Calculated properties

Formula & System & Method & Remark & ε(+3/+2) − E_VBM, SnO [eV] & ε(+3/+1) − E_VBM, SnO [eV] & ε(+1/-1) − E_VBM, SnO [eV] \\
\hline
O vacancy with added H near the interface of amorphous Al2O3 on SnO(001) & 2.7 Å into the SnO from interface 1 & r2SCAN+rVV10 & one site in one model; one charge is only metastable; the passivant doesn't stay bonded at the defect; includes a wider rearrangement of the stack; an unsure charge correction; its depth differs with its charge; the same calculation in HSE06 missed its lab check & 0.70 & 0.63 & 1.27 \\